Simulation summary

TaNi5 (space group P-62m), -4.5% uniaxial strain along [0001], other dimensions held / r²SCAN / density of states within about 0.2 eV of the Fermi level: 0.683 states/eV per atom / energy relative to the unstrained cell: 32.02 meV/atom / uniaxial stress, positive in tension: -21.03 GPa
Cu2 Mg1 Sc1 (space group Fm-3m), ε_biax = +2% in the (111) plane / r²SCAN / density of states within about 0.2 eV of the Fermi level: 0.642 states/eV per atom / mean Fermi velocity: 5.270 10⁵ m/s / energy relative to the unstrained cell: 7.160 meV/atom / mean in-plane stress, positive in tension: 3.407 GPa